compound; space group; theory; average DOS within approximately ±0.4 eV of the Fermi level [states/eV per atom]
Ta₃SnO₈; P2, monoclinic; LDA; 0.377